First-principles data

Task: estimate the HSE06 hybrid DFT result for monoclinic LuScCm2O6 (P21/c, #14).
Answer: calculated least direct gap 5.83 eV

Task: estimate the DFT (PBE) result for trigonal BaLuInBr6 (P-31c, #163).
Answer: calculated least direct gap 3.55 eV

Q: What does HSE06 hybrid DFT give for tetragonal NaGaS2 (I-42d, #122)?
A: The calculated least direct gap is 3.81 eV.

In the lab, AgGaS2 (chalcopyrite, I-42d) shows a band gap of 2.7 eV (298 K) and a density of 4.72 g/cm³ (X-ray).
Task: estimate the HSE06 hybrid DFT result for tetragonal AgGaS2 (P-4m2, #115).
Answer: calculated least direct gap 1.78 eV, density 4.62 g/cm³ and energy above competing phases 31 meV/atom

Task: estimate the r2SCAN meta-GGA result for monoclinic Lu2NbO5(OH) (P2, #3) (non-spin-polarized).
Answer: calculated least direct gap 4.11 eV

Q: What does HSE06 hybrid DFT give for rhombohedral NaIO3 (R3c, #161)?
A: The calculated least direct gap is 3.83 eV.

Q: What does r2SCAN meta-GGA give for monoclinic KLi4Br5 (Cc, #9)?
A: The calculated least direct gap is 5.18 eV.

Q: What does HSE06 hybrid DFT give for monoclinic Lu3RhO6 (P21/c, #14)?
A: The calculated least direct gap is 3.87 eV.

Task: estimate the HSE06 hybrid DFT result for monoclinic TlBO2 (P21, #4).
Answer: calculated least direct gap 4.11 eV

Task: estimate the r2SCAN+U+rVV10 result for trigonal Rb3Fe2Cl9 (P-3m1, #164).
Answer: calculated least direct gap 2.26 eV

Experimentally, MoSe2 (P63/mmc) has a smallest direct gap of 1.69 eV (2H, single crystal, 77 K, A exciton series limit, E perpendicular to c, exciton absorption series).
Q: What does r2SCAN+D4 give for 2H-MoSe2 (P63/mmc, #194)?
A: The calculated least direct gap is 1.41 eV.

Q: What does r2SCAN+U+rVV10 give for tetragonal CsMnF4 (P4/mbm, #127)?
A: The calculated least direct gap is 1.98 eV.